Computed values

Crystal & Symmetry & Theory & Result \\
\hline
Rh4Sn5 & Fmmm & DFT (r2SCAN) & ρλ along the worst axis 34.7 ×10⁻¹⁶ Ω m² \\
Cd2Na3O6Pd & C2/m & DFT (r2SCAN) & ρλ along the worst axis 56.3 ×10⁻¹⁶ Ω m²; degree of transport spin polarisation -100 % \\